PBEsol run on GeSi3O8 (P-4, no. 81), antimony substitutional on silicon (Sb_Si) (site 2 of 2), 1 out of 6 finished: total magnetic moment per cell = 1 μ_B, highest spin magnetic moment among all atomic sites = 0.213 μ_B